Calculated properties

r²SCAN + T-matrix and Boltzmann transport predicts that Pt on In's site in ZnInGaO4 in R3m (ordered model, charge +1, no free-carrier scattering, 1e20 defects/cm³) (remark: this method missed its lab check on dopants that give free carriers; the defect's scattering is probably a little low; the real, disordered material conducts heat much less well) has an average inverse phonon lifetime due to defects at 0.5 THz of 0.016 ns⁻¹, an average inverse phonon lifetime due to defects at 1 THz of 0.24 ns⁻¹ and an average inverse phonon lifetime due to defects at 1.5 THz of 1.3 ns⁻¹.